{"compound": "FeMn2Si", "space_group": "F-43m", "system": "wavelength: 633, thickness: 10", "method": "r²SCAN, for the best-conducting or the mean polarisation", "remark": "above a zero of ε1 at 0.23 eV that is too damped to count", "Epl of the lowest plasmon mode (best-conducting or average polarization) [eV]": 20.49}
{"compound": "DySbSc", "space_group": "P4/nmm", "method": "r²SCAN, for the best-conducting or the mean polarisation", "remark": "above a zero of ε1 at 0.83 eV that is too damped to count", "Epl of the lowest plasmon mode (best-conducting or average polarization) [eV]": 14.80}
{"compound": "fluorite-type cobalt disilicide", "system": "wavelength: 555, thickness: 200", "method": "PBEsol, for the best-conducting or the mean polarisation", "remark": "above a zero of ε1 at 1.78 eV that is too damped to count", "Epl of the lowest plasmon mode (best-conducting or average polarization) [eV]": 20.19}
{"compound": "SrMg3Ga2", "space_group": "P6/mmm", "method": "r²SCAN, for the best-conducting or the mean polarisation", "Epl of the lowest plasmon mode (best-conducting or average polarization) [eV]": 11.43}